{"formula": "theta-Al₂O₃", "case": "(1 0 0) facet, 11.5 Å thick film", "xc": "HSE06@PBE", "electron affinity χ [eV]": 2.07, "observed": "Al2O3 (phase not stated): electron affinity 1.92 eV"}
{"formula": "ZrHf₃S₄Se₄", "sg": "Pm, #6", "case": "2D form, 2L", "xc": "HSE", "electron affinity χ [eV]": 5.01}
{"formula": "Pt₅S₂Se₈", "sg": "C2/m, #12", "case": "2D form, 1 layer thick", "xc": "optB88-vdW", "electron affinity χ [eV]": 4.41}
{"formula": "Ga4TeSe3", "sg": "Cm", "case": "sheet, 2 layers", "xc": "PBE+D3", "electron affinity χ [eV]": 3.60}
{"formula": "β-Si3N4", "sg": "P63/m", "case": "(0001) surface, 4.4 Å film", "xc": "HSE06@PBE", "electron affinity χ [eV]": 4.07, "observed": "Si3N4 (amorphous): electron affinity 2 eV"}
{"formula": "KSbS₂", "sg": "C2/c, #15", "case": "(0 0 1) facet, 14.8 Å thick film", "xc": "HSE06@PBE", "electron affinity χ [eV]": 3.10}
{"formula": "Cd₂SeTe", "sg": "R3m, #160", "case": "(112̄0) facet, 8.9 Å thick film", "xc": "GGA-PBE", "electron affinity χ [eV]": 4.07}
{"formula": "Sn2Ge6S3Se5", "sg": "Pm", "case": "sheet, 2 layers", "xc": "rev-vdW-DF2", "remark": "doubtful: the reference from which the result counts may be unsound", "electron affinity χ [eV]": 3.93}
{"formula": "BiTlTe₂", "case": "film, in (112̄0) orientation,, roughly 11 Å in thickness, outermost Bi sites occupied by Lu", "xc": "HSEsol", "electron affinity χ [eV]": 3.95}
{"formula": "SnPb₄MgS₆", "sg": "P2/m, #10", "case": "(1 1 0) facet, 10.8 Å thick film", "xc": "GGA-PBE", "electron affinity χ [eV]": 3.97}
{"formula": "InSb3Se4Te2", "case": "sheet", "xc": "GGA-PBE", "remark": "doubtful", "electron affinity χ [eV]": 4.77}
{"formula": "SiGe₃", "sg": "Imm2, #44", "case": "(0 1 0) facet, H-passivated thin film, t = 19.6 Å", "xc": "DFT-LDA", "electron affinity χ [eV]": 4.05}
{"formula": "Pt₃Te₂Se₄", "case": "2D form", "xc": "WC", "electron affinity χ [eV]": 4.22}
{"formula": "AlGaN₂", "sg": "P3m1, #156", "case": "(112̄0) facet, 9.5 Å thick film", "xc": "HSE06@PBE", "electron affinity χ [eV]": 3.23}
{"formula": "Zn₄MgS₅", "sg": "R3m, #160", "case": "(112̄0) facet, 7.8 Å thick film", "xc": "GGA-PBE", "electron affinity χ [eV]": 3.54}
{"formula": "ThNa₂F₆", "sg": "P6̄2m, #189", "case": "(101̄0) facet, 5.2 Å thick film", "xc": "HSE", "electron affinity χ [eV]": 0.97}